DFT results

Crystal, Symmetry, System, Method, Distance between H and its 3rd closest Hf neighbor [Å], H–Hf stretching force constant for the 3rd nearest Hf atom [eV/Å²]
monoclinic HfO₂, #14, "interstitial hydrogen atom, defect charge of -1", HSE06 hybrid DFT, 2.45, -1.5